[SevenNet-0 (machine-learned potential)] Cd4Pd3AuPb4 [C222]: formation energy = -0.21 eV/atom
[DFT-PBE] InAu3O2 [Cmme, no. 67] (remark: doubtful: it includes the strain energy of another functional's geometry): formation energy = -0.09 eV/atom
[DFT-PBE] NaGe (sodium monogermanide) [Fd-3m, no. 227]: formation energy = 0.04 eV/atom
[DFT-PBE] Ga2SeTe2, free-standing 2D crystal: formation energy = -0.24 eV/atom